YZn3 (space group Fm-3m, cubic) (at 3 GPa) was studied in DFT-r2SCAN, where its electronic DOS in a window of about ±0.2 eV centered on the Fermi energy equals 0.246 states/eV per atom and its average electron speed at the Fermi level equals 9.894 10⁵ m/s.
GaAsP2Se6 (space group P2_1, monoclinic) (-1% biaxial strain in the (100) plane) was studied in DFT-PBEsol, where its a-axis lattice constant equals 6.624 Å, its cell length b equals 7.350 Å, its unit-cell edge length c equals 9.598 Å, its mass density equals 4.838 g/cc, its mean NN distance equals 2.298 Å and its minimum first-shell distance around Se equals 2.152 Å.